DFT results

When MoO2Cl2* → MoO2Cl* + Cl* on Mo(110) precovered with 6.2 O/nm² (cell cross-section 1.12 nm^2) is calculated with optB88-vdW//rev-vdW-DF2 (remark: the same calculation in rev-vdW-DF2 missed its lab check on clean surfaces' barriers; the layer rearranges into a higher form than its reference, and a lower one may exist; no saddle, and the path may rise further), the apparent barrier along the proposed path, referenced to the gas-phase reactant is -3.78 eV.
When the reaction Zn(Me-amd)(C2H5)* → Zn(C2H5)* + Me-amd* on Ru(0001) (Me-amd: N,N'-dimethylacetamidinate) is calculated with rev-vdW-DF2 (remark: this method missed its lab check; no saddle, as the path falls straight to the products; a reactant or product has no intact minimum), the apparent barrier along the proposed path, referenced to the gas-phase reactant is -3.30 eV.